{"formula": "a shorted capacitor of polar (Pca21) HfO2 (111) between Ru(0001) electrodes", "case": "6 cation planes thick, hcp Ru strained to fit the film, abrupt single-domain model, polarization counted from cubic fluorite, polarized from bottom to top, with one O vacancy just under cation plane 6 from the bottom (by its place in the cubic fluorite), on a site that is fourfold in the bulk, one per 45 Å², neutral cell, planes counted from the interface that the polarization points away from", "xc": "r2SCAN+rVV10", "remark": "not checked against measurements; the vacancy moved to another sort of site, and these values are for that one", "cation–anion polar displacement along the film normal in cation plane 1 [Å]": 0.15, "cation–anion polar displacement along the film normal in cation plane 2 [Å]": 0.18, "cation–anion polar displacement along the film normal in cation plane 3 [Å]": 0.17, "cation–anion polar displacement along the film normal in cation plane 4 [Å]": 0.17, "cation–anion polar displacement along the film normal in cation plane 5 [Å]": 0.18, "cation–anion polar displacement along the film normal in cation plane 6 [Å]": 0.25}